Relaxed structures from a DFT study of Ru(acac)3 adsorbed on Ru(0001) precovered with 5.7 CO per nm²

They can include metastable forms and reference structures, such as a clean host or a free molecule. Learned potentials proposed many of the starting structures, and made any amorphous part.

A slab (C24H21O15Ru101, net moment 0.8 μB), relaxed in rev-vdW-DF2 with the first 50 atoms held:
161
Lattice="13.5531 0 0 -6.7765 11.7373 0 0 0 32.5" pbc="T T F"
Ru 0 1.565 6
Ru 2.711 1.565 6
Ru 5.421 1.565 6
Ru 8.132 1.565 6
Ru 10.842 1.565 6
Ru -1.355 3.912 6
Ru 1.355 3.912 6
Ru 4.066 3.912 6
Ru 6.777 3.912 6
Ru 9.487 3.912 6
Ru -2.711 6.26 6
Ru 0 6.26 6
Ru 2.711 6.26 6
Ru 5.421 6.26 6
Ru 8.132 6.26 6
Ru -4.066 8.607 6
Ru -1.355 8.607 6
Ru 1.355 8.607 6
Ru 4.066 8.607 6
Ru 6.776 8.607 6
Ru -5.421 10.955 6
Ru -2.711 10.955 6
Ru 0 10.955 6
Ru 2.711 10.955 6
Ru 5.421 10.955 6
Ru 1.355 0.782 8.138
Ru 4.066 0.782 8.138
Ru 6.777 0.782 8.138
Ru 9.487 0.782 8.138
Ru 12.198 0.782 8.138
Ru 0 3.13 8.138
Ru 2.711 3.13 8.138
Ru 5.421 3.13 8.138
Ru 8.132 3.13 8.138
Ru 10.843 3.13 8.138
Ru -1.355 5.477 8.138
Ru 1.355 5.477 8.138
Ru 4.066 5.477 8.138
Ru 6.777 5.477 8.138
Ru 9.487 5.477 8.138
Ru -2.711 7.825 8.138
Ru 0 7.825 8.138
Ru 2.711 7.825 8.138
Ru 5.421 7.825 8.138
Ru 8.132 7.825 8.138
Ru -4.066 10.172 8.138
Ru -1.355 10.172 8.138
Ru 1.355 10.172 8.138
Ru 4.066 10.172 8.138
Ru 6.777 10.172 8.138
Ru 2.717 1.558 10.244
Ru 1.34 3.926 10.245
Ru -2.703 10.968 10.249
Ru 0.005 1.563 10.256
Ru 5.418 1.553 10.269
Ru 8.118 1.559 10.286
Ru 10.839 1.567 10.263
Ru -1.359 3.9 10.257
Ru 4.078 3.923 10.253
Ru 6.783 3.91 10.265
Ru 9.495 3.936 10.257
Ru 2.715 6.248 10.262
Ru -2.722 6.27 10.265
Ru 0.007 6.253 10.266
Ru 5.414 6.269 10.253
Ru 8.13 6.272 10.258
Ru -4.056 8.601 10.25
Ru -1.361 8.593 10.259
Ru 1.352 8.625 10.263
Ru 4.068 8.605 10.266
Ru 6.761 8.592 10.271
Ru -5.419 10.964 10.262
Ru 0.005 10.967 10.275
Ru 2.701 10.961 10.294
Ru 5.429 10.966 10.261
Ru 8.183 3.138 12.331
Ru 10.819 3.133 12.297
Ru 1.346 5.474 12.323
Ru 4.064 5.477 12.345
Ru 0.007 7.814 12.308
Ru 4.121 10.213 12.312
Ru 6.794 10.168 12.303
Ru 1.367 0.786 12.369
Ru 4.048 0.789 12.387
Ru 6.788 0.776 12.383
Ru 9.484 0.819 12.377
Ru 12.184 0.797 12.359
Ru 2.707 3.157 12.399
Ru 5.415 3.163 12.444
Ru 6.751 5.487 12.437
Ru 9.505 5.491 12.438
Ru 2.689 7.783 12.382
Ru -2.7 7.858 12.365
Ru 5.378 7.919 12.431
Ru 8.106 7.862 12.373
Ru -4.084 10.185 12.438
Ru -1.344 10.155 12.427
Ru 1.378 10.168 12.378
Ru 0.005 3.155 12.478
Ru -1.333 5.463 12.459
C -0.012 1.569 13.804
C 5.399 1.639 13.805
C 8.013 6.261 13.838
C 5.586 4.661 13.926
C -2.57 6.284 13.857
C -0.398 4.469 14.011
H 8.838 3.601 14.121
C 2.654 3.231 14.295
C -1.266 10.097 14.312
C -4.359 10.276 14.304
C 2.117 8.337 14.44
C 4.711 8.626 14.447
O 1.813 9.703 14.433
O 4.458 10.019 14.352
C 3.467 7.84 14.494
O 9.539 0.8 14.563
H 0.036 7.623 14.571
H 7.552 2.466 14.887
H 3.574 6.839 14.925
O -0.031 1.337 14.98
O 5.447 1.446 14.989
C 8.533 2.942 15.01
O 8.114 6.355 15.024
O -2.605 6.516 15.026
O 5.403 4.753 15.099
C 1.018 7.542 15.096
O -0.314 4.508 15.193
H 1.266 6.476 15.175
H 6.724 8.803 15.219
C 9.573 1.917 15.289
O 2.623 3.284 15.449
C 5.774 8.314 15.471
O -1.217 10.048 15.468
O -4.52 10.328 15.452
H 5.943 7.234 15.556
Ru 3.043 10.798 15.636
H 8.466 3.7 15.804
H 0.822 7.953 16.103
C 10.5 2.144 16.291
H 5.437 8.696 16.449
H 10.558 3.167 16.671
O 1.53 11.561 16.667
O 4.401 11.666 16.814
C 11.351 1.196 16.904
O 3.199 9.223 16.855
H -0.638 2.573 17.425
H 5.822 0.097 17.508
C 1.017 11.062 17.738
C 12.452 1.656 17.81
H -0.345 0.868 17.903
C 2.515 9.066 17.938
H 2.783 6.946 18.089
C 6.617 0.089 18.269
H 6.904 1.137 18.442
C 1.478 9.901 18.379
C 2.894 7.84 18.722
H 12.038 1.866 18.81
H 3.955 7.899 19.009
H -0.547 11.393 19.198
H 0.962 9.604 19.29
H 2.282 7.721 19.623

A slab (C24H21O15Ru101, net moment 0.8 μB), relaxed in rev-vdW-DF2 with the first 50 atoms held:
161
Lattice="13.5531 0 0 -6.7765 11.7373 0 0 0 32.5" pbc="T T F"
Ru 0 1.565 6
Ru 2.711 1.565 6
Ru 5.421 1.565 6
Ru 8.132 1.565 6
Ru 10.842 1.565 6
Ru -1.355 3.912 6
Ru 1.355 3.912 6
Ru 4.066 3.912 6
Ru 6.777 3.912 6
Ru 9.487 3.912 6
Ru -2.711 6.26 6
Ru 0 6.26 6
Ru 2.711 6.26 6
Ru 5.421 6.26 6
Ru 8.132 6.26 6
Ru -4.066 8.607 6
Ru -1.355 8.607 6
Ru 1.355 8.607 6
Ru 4.066 8.607 6
Ru 6.776 8.607 6
Ru -5.421 10.955 6
Ru -2.711 10.955 6
Ru 0 10.955 6
Ru 2.711 10.955 6
Ru 5.421 10.955 6
Ru 1.355 0.782 8.138
Ru 4.066 0.782 8.138
Ru 6.777 0.782 8.138
Ru 9.487 0.782 8.138
Ru 12.198 0.782 8.138
Ru 0 3.13 8.138
Ru 2.711 3.13 8.138
Ru 5.421 3.13 8.138
Ru 8.132 3.13 8.138
Ru 10.843 3.13 8.138
Ru -1.355 5.477 8.138
Ru 1.355 5.477 8.138
Ru 4.066 5.477 8.138
Ru 6.777 5.477 8.138
Ru 9.487 5.477 8.138
Ru -2.711 7.825 8.138
Ru 0 7.825 8.138
Ru 2.711 7.825 8.138
Ru 5.421 7.825 8.138
Ru 8.132 7.825 8.138
Ru -4.066 10.172 8.138
Ru -1.355 10.172 8.138
Ru 1.355 10.172 8.138
Ru 4.066 10.172 8.138
Ru 6.777 10.172 8.138
Ru 2.704 1.554 10.236
Ru 5.429 1.56 10.234
Ru 2.717 6.246 10.249
Ru -2.722 6.259 10.238
Ru 8.133 6.278 10.248
Ru 8.126 1.549 10.29
Ru 0.012 1.561 10.276
Ru 10.841 1.574 10.271
Ru -1.354 3.906 10.29
Ru 1.343 3.917 10.251
Ru 4.082 3.905 10.255
Ru 6.77 3.905 10.283
Ru 9.477 3.923 10.278
Ru 0 6.257 10.254
Ru 5.412 6.272 10.252
Ru -4.066 8.608 10.253
Ru -1.355 8.609 10.257
Ru 1.347 8.617 10.27
Ru 4.066 8.602 10.264
Ru 6.764 8.58 10.279
Ru -2.71 10.943 10.252
Ru -5.416 10.966 10.267
Ru 0.006 10.962 10.274
Ru 2.703 10.953 10.297
Ru 5.427 10.963 10.263
Ru 6.761 0.792 12.321
Ru 8.144 3.108 12.339
Ru 10.816 3.15 12.325
Ru 1.345 5.491 12.304
Ru 4.056 5.466 12.347
Ru -0.003 7.776 12.307
Ru 4.122 10.205 12.316
Ru 6.791 10.156 12.305
Ru 1.354 0.785 12.384
Ru 4.072 0.805 12.422
Ru 9.483 0.801 12.38
Ru 12.179 0.777 12.361
Ru 5.419 3.136 12.374
Ru 2.694 3.165 12.409
Ru -1.362 5.462 12.387
Ru 6.742 5.476 12.433
Ru 9.505 5.462 12.356
Ru -2.699 7.776 12.422
Ru 2.685 7.771 12.38
Ru 8.126 7.836 12.394
Ru 5.371 7.914 12.424
Ru -4.102 10.171 12.431
Ru -1.321 10.177 12.427
Ru 1.385 10.152 12.385
Ru -0.012 3.142 12.512
C 0.003 1.518 13.817
C 8.023 6.25 13.802
C 5.577 4.68 13.88
C -0.891 4.271 13.981
H 8.743 3.549 14.161
C 2.433 3.584 14.238
C 4.167 1.088 14.288
C -2.552 7.453 14.278
C -4.367 10.171 14.301
C -1.122 10.19 14.303
C 2.169 8.274 14.444
C 4.758 8.607 14.444
O 1.844 9.636 14.442
O 4.484 9.997 14.356
C 3.529 7.801 14.489
O 9.486 0.738 14.567
H 0.103 7.585 14.629
H 7.446 2.319 14.724
H 3.653 6.799 14.912
O -0.061 1.302 14.994
C 8.385 2.834 14.984
O 8.266 6.223 14.976
O 5.394 4.626 15.059
H 1.329 6.39 15.146
C 1.092 7.463 15.12
O -1.016 4.311 15.161
H 6.78 8.792 15.192
C 9.45 1.847 15.305
O 4.238 1.232 15.437
O 2.301 3.837 15.365
O -2.456 7.293 15.423
H 6.012 7.217 15.532
C 5.836 8.298 15.455
O -4.503 10.174 15.453
O -1.022 10.177 15.457
Ru 3.051 10.748 15.642
H 8.193 3.54 15.804
H 0.947 7.833 16.152
C 10.336 2.107 16.333
H 5.513 8.673 16.44
H 10.334 3.126 16.724
O 1.533 11.472 16.699
O 4.38 11.667 16.816
C 11.247 1.203 16.929
O 3.269 9.177 16.857
H -0.777 2.63 17.408
H -0.965 11.574 17.709
C 12.326 1.721 17.83
C 1.081 10.978 17.799
H -0.458 0.953 17.968
C 2.625 9.015 17.962
H 2.899 6.896 18.118
H 6.895 1.058 18.393
C 1.593 9.837 18.436
C -0.095 11.717 18.37
C 3.046 7.795 18.736
H 11.894 1.973 18.812
H 4.12 7.856 18.964
H 1.121 9.542 19.372
H -0.35 11.368 19.377
H 2.482 7.685 19.669

A slab (C24H21O15Ru101, net moment 0.8 μB), relaxed in rev-vdW-DF2 with the first 50 atoms held:
161
Lattice="13.5531 0 0 -6.7765 11.7373 0 0 0 32.5" pbc="T T F"
Ru 0 1.565 6
Ru 2.711 1.565 6
Ru 5.421 1.565 6
Ru 8.132 1.565 6
Ru 10.842 1.565 6
Ru -1.355 3.912 6
Ru 1.355 3.912 6
Ru 4.066 3.912 6
Ru 6.777 3.912 6
Ru 9.487 3.912 6
Ru -2.711 6.26 6
Ru 0 6.26 6
Ru 2.711 6.26 6
Ru 5.421 6.26 6
Ru 8.132 6.26 6
Ru -4.066 8.607 6
Ru -1.355 8.607 6
Ru 1.355 8.607 6
Ru 4.066 8.607 6
Ru 6.776 8.607 6
Ru -5.421 10.955 6
Ru -2.711 10.955 6
Ru 0 10.955 6
Ru 2.711 10.955 6
Ru 5.421 10.955 6
Ru 1.355 0.782 8.138
Ru 4.066 0.782 8.138
Ru 6.777 0.782 8.138
Ru 9.487 0.782 8.138
Ru 12.198 0.782 8.138
Ru 0 3.13 8.138
Ru 2.711 3.13 8.138
Ru 5.421 3.13 8.138
Ru 8.132 3.13 8.138
Ru 10.843 3.13 8.138
Ru -1.355 5.477 8.138
Ru 1.355 5.477 8.138
Ru 4.066 5.477 8.138
Ru 6.777 5.477 8.138
Ru 9.487 5.477 8.138
Ru -2.711 7.825 8.138
Ru 0 7.825 8.138
Ru 2.711 7.825 8.138
Ru 5.421 7.825 8.138
Ru 8.132 7.825 8.138
Ru -4.066 10.172 8.138
Ru -1.355 10.172 8.138
Ru 1.355 10.172 8.138
Ru 4.066 10.172 8.138
Ru 6.777 10.172 8.138
Ru 2.716 1.56 10.242
Ru 1.341 3.922 10.247
Ru -2.72 6.262 10.236
Ru 5.414 6.266 10.248
Ru -4.066 8.608 10.249
Ru -2.703 10.958 10.248
Ru 0.005 1.562 10.261
Ru 5.417 1.554 10.264
Ru 8.119 1.556 10.287
Ru 10.843 1.573 10.267
Ru -1.354 3.909 10.289
Ru 4.076 3.92 10.255
Ru 6.779 3.906 10.267
Ru 9.486 3.929 10.274
Ru 2.717 6.25 10.259
Ru 0 6.258 10.261
Ru 8.13 6.281 10.25
Ru -1.355 8.604 10.252
Ru 1.349 8.62 10.272
Ru 4.066 8.603 10.264
Ru 6.767 8.585 10.281
Ru -5.42 10.964 10.266
Ru 0.009 10.963 10.28
Ru 2.701 10.959 10.294
Ru 5.428 10.966 10.263
Ru 8.173 3.125 12.331
Ru 10.819 3.151 12.315
Ru 1.349 5.482 12.313
Ru 4.061 5.472 12.344
Ru 0 7.789 12.308
Ru 4.124 10.21 12.313
Ru 6.795 10.162 12.306
Ru 1.37 0.786 12.375
Ru 4.048 0.784 12.386
Ru 6.785 0.774 12.383
Ru 9.485 0.81 12.382
Ru 12.184 0.784 12.361
Ru 2.699 3.157 12.403
Ru 5.414 3.163 12.444
Ru -1.356 5.458 12.394
Ru 6.748 5.481 12.435
Ru 9.513 5.465 12.356
Ru -2.698 7.783 12.418
Ru 2.689 7.78 12.379
Ru 8.13 7.843 12.393
Ru 5.375 7.913 12.42
Ru -4.09 10.198 12.433
Ru -1.326 10.171 12.416
Ru 1.39 10.163 12.39
Ru 0.004 3.151 12.503
C -0.002 1.547 13.809
C 5.385 1.645 13.81
C 8.021 6.252 13.806
C 5.59 4.656 13.926
C -0.656 4.375 13.997
H 8.855 3.562 14.129
C 2.596 3.291 14.293
C -2.56 7.463 14.276
O 4.507 10.008 14.349
C -1.146 10.19 14.297
C -4.317 10.342 14.303
C 2.185 8.297 14.445
C 4.776 8.617 14.442
O 1.863 9.661 14.443
C 3.544 7.818 14.489
O 9.558 0.774 14.574
H 0.118 7.601 14.62
H 7.562 2.435 14.88
H 3.663 6.815 14.91
O -0.051 1.312 14.984
O 5.423 1.469 14.996
C 8.541 2.912 15.018
O 8.265 6.244 14.979
O 5.409 4.752 15.1
H 1.348 6.414 15.146
C 1.106 7.487 15.118
O -0.707 4.465 15.179
H 6.799 8.804 15.186
C 9.578 1.886 15.307
O 2.537 3.384 15.445
O -2.467 7.306 15.421
H 6.027 7.233 15.54
C 5.853 8.313 15.454
O -1.052 10.178 15.451
O -4.441 10.416 15.454
Ru 3.086 10.768 15.64
H 8.463 3.668 15.812
H 0.952 7.859 16.147
C 10.492 2.115 16.32
H 5.531 8.697 16.437
H 10.538 3.136 16.704
O 1.578 11.515 16.688
O 4.434 11.645 16.821
C 11.359 1.177 16.925
O 3.272 9.191 16.852
H -0.685 2.601 17.485
H 5.891 0.051 17.581
C 12.453 1.647 17.834
C 1.091 11.016 17.771
H -0.309 0.891 17.879
C 2.606 9.031 17.946
H 2.914 6.914 18.088
C 6.699 0.039 18.327
C 1.572 9.858 18.404
H 6.99 1.086 18.501
C 3.007 7.808 18.725
H 12.047 1.79 18.85
H 4.066 7.886 19.012
H 1.075 9.559 19.326
H -0.446 11.339 19.261
H 2.397 7.675 19.625

A slab (C24H21O15Ru101, net moment 0.8 μB), relaxed in rev-vdW-DF2 with the first 50 atoms held:
161
Lattice="13.5531 0 0 -6.7765 11.7373 0 0 0 32.5" pbc="T T F"
Ru 0 1.565 6
Ru 2.711 1.565 6
Ru 5.421 1.565 6
Ru 8.132 1.565 6
Ru 10.842 1.565 6
Ru -1.355 3.912 6
Ru 1.355 3.912 6
Ru 4.066 3.912 6
Ru 6.777 3.912 6
Ru 9.487 3.912 6
Ru -2.711 6.26 6
Ru 0 6.26 6
Ru 2.711 6.26 6
Ru 5.421 6.26 6
Ru 8.132 6.26 6
Ru -4.066 8.607 6
Ru -1.355 8.607 6
Ru 1.355 8.607 6
Ru 4.066 8.607 6
Ru 6.776 8.607 6
Ru -5.421 10.955 6
Ru -2.711 10.955 6
Ru 0 10.955 6
Ru 2.711 10.955 6
Ru 5.421 10.955 6
Ru 1.355 0.782 8.138
Ru 4.066 0.782 8.138
Ru 6.777 0.782 8.138
Ru 9.487 0.782 8.138
Ru 12.198 0.782 8.138
Ru 0 3.13 8.138
Ru 2.711 3.13 8.138
Ru 5.421 3.13 8.138
Ru 8.132 3.13 8.138
Ru 10.843 3.13 8.138
Ru -1.355 5.477 8.138
Ru 1.355 5.477 8.138
Ru 4.066 5.477 8.138
Ru 6.777 5.477 8.138
Ru 9.487 5.477 8.138
Ru -2.711 7.825 8.138
Ru 0 7.825 8.138
Ru 2.711 7.825 8.138
Ru 5.421 7.825 8.138
Ru 8.132 7.825 8.138
Ru -4.066 10.172 8.138
Ru -1.355 10.172 8.138
Ru 1.355 10.172 8.138
Ru 4.066 10.172 8.138
Ru 6.777 10.172 8.138
Ru 5.424 1.552 10.247
Ru 1.332 3.918 10.243
Ru -2.722 6.259 10.247
Ru 5.412 6.266 10.25
Ru 8.139 6.264 10.25
Ru 5.435 10.969 10.249
Ru -0.005 1.567 10.264
Ru 2.722 1.566 10.252
Ru 8.121 1.552 10.292
Ru 10.833 1.565 10.271
Ru -1.363 3.896 10.26
Ru 4.079 3.913 10.253
Ru 6.778 3.903 10.27
Ru 9.492 3.931 10.268
Ru 2.712 6.244 10.253
Ru 0.001 6.269 10.257
Ru -4.066 8.612 10.256
Ru -1.345 8.587 10.254
Ru 1.347 8.616 10.277
Ru 4.069 8.601 10.261
Ru 6.76 8.572 10.288
Ru -5.405 10.957 10.294
Ru -2.714 10.95 10.25
Ru 0.008 10.965 10.276
Ru 2.702 10.955 10.296
Ru 8.17 3.12 12.336
Ru 10.838 3.143 12.3
Ru 1.347 5.47 12.299
Ru 4.05 5.468 12.337
Ru -0.004 7.792 12.317
Ru 6.801 10.146 12.31
Ru 4.133 10.209 12.312
Ru 4.047 0.765 12.44
Ru 6.779 0.774 12.374
Ru 9.485 0.802 12.382
Ru 12.193 0.782 12.366
Ru 0.005 3.137 12.375
Ru 2.681 3.188 12.406
Ru 5.414 3.157 12.441
Ru 6.745 5.471 12.435
Ru 9.507 5.471 12.367
Ru -2.725 7.824 12.422
Ru 2.689 7.775 12.38
Ru 5.37 7.911 12.419
Ru 8.123 7.856 12.392
Ru -4.078 10.171 12.373
Ru -1.316 10.155 12.411
Ru 1.389 10.156 12.386
Ru 1.382 0.767 12.459
Ru -1.349 5.428 12.454
C 0.006 1.489 13.806
C 5.325 1.64 13.848
C 8.027 6.226 13.8
C 2.658 0.059 13.934
C 5.604 4.656 13.927
H 8.921 3.547 14.102
C 2.559 3.41 14.286
C -1.292 5.095 14.302
C -2.799 7.826 14.311
C -1.117 10.249 14.289
C 2.188 8.295 14.44
C 4.779 8.619 14.445
O 1.868 9.659 14.436
O 4.508 10.008 14.354
C 3.549 7.816 14.486
O 9.573 0.778 14.581
H 0.115 7.631 14.639
H 7.567 2.448 14.814
H 3.669 6.813 14.91
O 5.512 1.533 15.025
O -0.155 1.601 14.988
C 8.547 2.915 14.985
O 8.264 6.218 14.976
O 5.412 4.746 15.099
H 1.337 6.416 15.133
C 1.109 7.492 15.122
O -4.078 11.612 15.105
H 6.803 8.82 15.181
C 9.557 1.88 15.325
O 2.489 3.545 15.434
O -1.007 10.285 15.44
O -1.252 4.913 15.452
H 6.047 7.239 15.532
O -2.82 7.822 15.468
C 5.862 8.317 15.452
Ru 3.083 10.762 15.643
H 8.442 3.681 15.765
H 0.977 7.854 16.158
C 10.415 2.102 16.392
H 5.539 8.693 16.438
O 1.569 11.507 16.683
H 10.422 3.116 16.793
O 3.264 9.182 16.85
O 4.393 11.636 16.863
C 11.27 1.169 17.017
H -0.24 1.459 17.494
H 5.896 0.072 17.587
C 1.089 11.015 17.772
C 2.603 9.028 17.948
C 12.333 1.625 17.967
H 2.915 6.912 18.096
H -1.314 2.691 18.203
C 6.705 0.045 18.333
C 1.573 9.861 18.408
H 7.007 1.088 18.515
C 3.005 7.808 18.73
H 12.298 1.024 18.886
H 4.064 7.889 19.02
H 1.083 9.568 19.335
H -0.444 11.343 19.265
H 2.394 7.676 19.63

A slab (C24H21O15Ru101, net moment 1.5 μB), relaxed in rev-vdW-DF2 with the first 50 atoms held:
161
Lattice="13.5531 0 0 -6.7765 11.7373 0 0 0 32.5" pbc="T T F"
Ru 0 1.565 6
Ru 2.711 1.565 6
Ru 5.421 1.565 6
Ru 8.132 1.565 6
Ru 10.842 1.565 6
Ru -1.355 3.912 6
Ru 1.355 3.912 6
Ru 4.066 3.912 6
Ru 6.777 3.912 6
Ru 9.487 3.912 6
Ru -2.711 6.26 6
Ru 0 6.26 6
Ru 2.711 6.26 6
Ru 5.421 6.26 6
Ru 8.132 6.26 6
Ru -4.066 8.607 6
Ru -1.355 8.607 6
Ru 1.355 8.607 6
Ru 4.066 8.607 6
Ru 6.776 8.607 6
Ru -5.421 10.955 6
Ru -2.711 10.955 6
Ru 0 10.955 6
Ru 2.711 10.955 6
Ru 5.421 10.955 6
Ru 1.355 0.782 8.138
Ru 4.066 0.782 8.138
Ru 6.777 0.782 8.138
Ru 9.487 0.782 8.138
Ru 12.198 0.782 8.138
Ru 0 3.13 8.138
Ru 2.711 3.13 8.138
Ru 5.421 3.13 8.138
Ru 8.132 3.13 8.138
Ru 10.843 3.13 8.138
Ru -1.355 5.477 8.138
Ru 1.355 5.477 8.138
Ru 4.066 5.477 8.138
Ru 6.777 5.477 8.138
Ru 9.487 5.477 8.138
Ru -2.711 7.825 8.138
Ru 0 7.825 8.138
Ru 2.711 7.825 8.138
Ru 5.421 7.825 8.138
Ru 8.132 7.825 8.138
Ru -4.066 10.172 8.138
Ru -1.355 10.172 8.138
Ru 1.355 10.172 8.138
Ru 4.066 10.172 8.138
Ru 6.777 10.172 8.138
Ru 0.013 1.573 10.261
Ru 2.711 1.554 10.253
Ru 5.42 1.571 10.29
Ru 8.131 1.552 10.252
Ru 10.827 1.573 10.263
Ru -1.357 3.891 10.265
Ru 1.335 3.925 10.264
Ru 4.072 3.903 10.274
Ru 6.77 3.903 10.275
Ru 9.507 3.924 10.265
Ru 2.705 6.246 10.261
Ru 8.137 6.245 10.263
Ru -2.724 6.27 10.268
Ru 0.013 6.271 10.267
Ru 5.421 6.264 10.271
Ru -4.058 8.602 10.258
Ru -1.357 8.591 10.277
Ru 1.349 8.604 10.259
Ru 4.063 8.614 10.268
Ru 6.779 8.615 10.266
Ru 5.421 10.945 10.279
Ru -5.439 10.951 10.254
Ru -2.7 10.96 10.267
Ru -0.007 10.959 10.267
Ru 2.726 10.95 10.256
Ru 1.357 0.779 12.313
Ru 9.49 0.776 12.315
Ru -0.001 3.119 12.319
Ru 10.846 3.121 12.32
Ru 1.353 5.472 12.324
Ru 4.098 5.471 12.324
Ru 6.749 5.471 12.324
Ru 9.493 5.469 12.325
Ru -2.688 7.828 12.331
Ru -0.023 7.833 12.33
Ru 5.423 7.811 12.324
Ru -1.354 10.139 12.321
Ru 4.084 10.166 12.33
Ru 6.76 10.164 12.329
Ru 4.037 0.776 12.39
Ru 6.804 0.775 12.391
Ru 2.681 3.146 12.45
Ru 8.166 3.14 12.45
Ru 5.422 3.168 12.397
Ru -4.051 10.188 12.443
Ru 12.201 0.779 12.459
Ru -1.351 5.474 12.457
Ru 2.722 7.791 12.457
Ru 8.126 7.792 12.453
Ru 1.345 10.189 12.456
C 5.42 1.494 13.763
C 12.252 0.784 14.344
C 8.29 3.207 14.333
C 2.589 3.255 14.328
C -1.308 5.329 14.335
C 2.688 7.579 14.326
C 8.135 7.577 14.328
C -4.106 10.5 14.303
C 1.324 10.508 14.313
O 5.416 1.568 14.962
H -1.403 9.625 15.24
H -0.451 8.104 15.273
O -4.153 10.68 15.449
O 12.29 0.779 15.504
O 8.358 3.244 15.49
O 2.543 3.324 15.486
O -1.274 5.242 15.493
O 2.651 7.458 15.483
O 8.152 7.455 15.482
H -2.237 8.072 15.456
O 1.309 10.687 15.463
C -1.317 8.626 15.702
C -1.2 8.783 17.188
H 7.128 0.947 17.264
H 1.585 1.607 17.256
H 3.907 1.799 17.303
H 0.742 7.911 17.26
H 6.168 2.431 17.464
H -5.808 11.675 17.462
O -2.23 9.324 17.742
C 1.518 0.759 17.945
C -0.051 8.35 17.863
C 4.035 0.943 17.963
C 6.495 1.514 17.965
C 2.872 0.27 18.369
C 5.34 0.656 18.385
H 0.941 1.06 18.833
H 7.112 1.758 18.841
H 2.074 7.422 19.092
O -3.922 10.971 19.139
O -1.114 11.406 19.158
C 0.132 8.364 19.253
Ru -2.32 9.909 19.628
C 1.367 7.761 19.858
O -3.514 8.348 20.035
O -0.708 8.843 20.107
H 7.806 7.016 20.371
H 1.085 6.905 20.491
H 1.855 8.5 20.51
H 9.164 6.02 20.908
C 8.567 6.91 21.158
C -4.098 8.123 21.155
O -2.433 10.567 21.524
H 8.075 6.758 22.125
C -3.953 8.899 22.317
C -3.148 10.04 22.453
H -4.51 8.579 23.196
H 3.438 0.075 23.632
C -3.071 10.755 23.774
H -2.034 10.731 24.141
H -3.731 10.309 24.526
